Formula, Symmetry, Theory, Result
Ag2SbTe3, "Immm, orthorhombic", r2SCAN+rVV10, "band centre from the Fermi level (filled shells, Te 5s) -11.33 eV; electrons per atom (filled shells, Te 5p) 4.4; band centre from the Fermi level (filled shells, Te 5p) -2.91 eV"
BaCrS2, "P4/nmm, tetragonal", r2SCAN meta-GGA, sunlight absorbed by an opaque piece 76 %; daylight through a 10 nm film 79 %; width of hyperbolic range 0.00 eV; mean interband ε2 from 800 to 2500 nm 5.7
La2MnIr3P4, "P-4m2, tetragonal", r2SCAN meta-GGA, calculated band gap with spin-orbit coupling 0.00 eV
NaBiMgBr6, P-31c, r2SCAN+rVV10, mean Bader charge (Na) 0.88 e; mean Bader charge (Bi) 1.54 e; mean Bader charge (Mg) 1.72 e; mean Bader charge (Br) -0.69 e
Li5Ni3Mn2O10, "P-1, triclinic", r2SCAN+U, mean spins with what they induce (Mn) 3 μB
CaSnI4, "P2/m, monoclinic", r2SCAN+rVV10 shifted to the HSE06 gap, refractive index at long wavelengths 2.28; electronic permittivity 5.22; refractive index at 589 nm 2.45; birefringence at long wavelengths 0.068; birefringence at 589 nm 0.091; Abbe number 10
K4Ce3ThSe8, "R-3m, rhombohedral", r2SCAN+rVV10, magnetisation 0.090 T; spin polarisation at Fermi level 81 %
ScCo2Al, "P4/mmm, tetragonal", r2SCAN meta-GGA, reflectance (450 nm) 46 %; reflectance (550 nm) 53 %; reflectance (633 nm) 52 %; reflectance (650 nm) 52 %
Pd6Ag5Sb, "Immm, orthorhombic", r2SCAN meta-GGA, states at the Fermi level 0.26 per eV per atom
BaYSn3, "Cmcm, orthorhombic", r2SCAN meta-GGA, reflectance (450 nm) 48 %; reflectance (550 nm) 45 %; reflectance (633 nm) 44 %; reflectance (650 nm) 45 %
Sr4CeHfO8, "P2/m, monoclinic", r2SCAN meta-GGA, electron mass (along b) 9.2 m_e
Ca2PdCu3Ga4, "P-4m2, tetragonal", r2SCAN meta-GGA, "electrons per atom (filled shells, Pd 4d) 9.3; band centre from the Fermi level (filled shells, Pd 4d) -3.50 eV; electrons per atom (filled shells, Cu 3d) 9.7; band centre from the Fermi level (filled shells, Cu 3d) -3.33 eV; electrons per atom (filled shells, Ga 4s) 1.4; band centre from the Fermi level (filled shells, Ga 4s) -6.38 eV"
RbNa2Sn2Br7, "Imm2, orthorhombic", r2SCAN+rVV10 shifted to the HSE06 gap, calculated onset above band gap 0.00 eV; onset of direct absorption at 10 per μm 2.33 eV; direct absorption at 589 nm 7.0 per μm; efficiency of an ideal solar cell 0.5 μm thick by direct absorption 30.8 %
C11H13N3O9Zn, "P-1, triclinic", r2SCAN+rVV10 shifted to the HSE06 gap, refractive index at 589 nm (at 37° from a) 1.53; refractive index at 589 nm (at 54° from a) 1.79; refractive index at 589 nm (at 34° from c) 1.85
RuPd4Al5, "P4/mmm, tetragonal", r2SCAN meta-GGA, absorption of a small sphere in water (400 to 700 nm) 30 μm²/μm³; absorption of a small sphere in water (700 to 1350 nm) 4.8 μm²/μm³
SrFeRuGe2, "I-4m2, tetragonal", r2SCAN meta-GGA, mean interband ε2 from 800 to 2500 nm 20
TaV5Sn2, "P-4m2, tetragonal", r2SCAN meta-GGA, mean Bader basin volume (Ta) 18.2 Å³; mean Bader basin volume (V) 13.1 Å³; mean Bader basin volume (Sn) 22.6 Å³
Pb2Ge(SeO3)4, "P2_1/c, monoclinic", r2SCAN shifted to the HSE06 gap, refractive index at long wavelengths 2.01; electronic permittivity 4.03; refractive index at 589 nm 2.06; birefringence at long wavelengths 0.057; birefringence at 589 nm 0.057; Abbe number 30
NpAsP, "P4/nmm, tetragonal", r2SCAN meta-GGA, states at Fermi level with spin-orbit coupling 0.66 per eV per atom
RhPt6Ag, P4/mmm, r2SCAN meta-GGA, reflectance (450 nm) 69 %; reflectance (550 nm) 73 %; reflectance (633 nm) 75 %; reflectance (650 nm) 76 %
CaNiSn2, Cmcm, r2SCAN meta-GGA, quadrupole coupling size (Ni) 8.54 MHz; highest NQR line (Ni) 4.28 MHz; field gradient Vzz (Sn) 13.0 ×10²¹ V/m²; field gradient's asymmetry (Sn) 0.41
Rb2AgTaS4, "Fddd, orthorhombic", r2SCAN+rVV10, "electrons per atom (filled shells, Rb 4p) 6.0; band centre from the valence band top (filled shells, Rb 4p) -10.29 eV; electrons per atom (filled shells, Ag 4d) 9.8; band centre from the valence band top (filled shells, Ag 4d) -3.39 eV; electrons per atom (filled shells, Ta 5d) 3.8; electrons per atom (filled shells, S 3p) 4.8"
Cu2CdSnSeS3, "Cm, monoclinic", r2SCAN meta-GGA, elastic constant (C11) 115 GPa; elastic constant (C12) 36.8 GPa; elastic constant (C13) 57.6 GPa; elastic constant (C22) 110 GPa; elastic constant (C23) 58.8 GPa; elastic constant (C33) 87.4 GPa
LaCuAu11, "C2/m, monoclinic", r2SCAN meta-GGA, states at Fermi level with spin-orbit coupling 0.31 per eV per atom